Computed values

Nb2GaLuO8 in Cm by DFT-r2SCAN => mean distance from Ga to its 6 nearest neighbours 2.046 Å, mean distance from Lu to its 6 nearest neighbours 2.173 Å
GaLa7O12 in P1 by DFT-PBEsol => mean distance from Ga to its 6 nearest neighbours 2.161 Å
Ga2InAg3S6 in C2/m by DFT-r2SCAN => mean distance from Ga to its 6 nearest neighbours 2.462 Å, mean distance from In to its 6 nearest neighbours 2.604 Å
ordered In0.25Ga1.25Al0.5O3 in P1 by DFT-HSE06 => mean distance from Ga to its 6 nearest neighbours 2.022 Å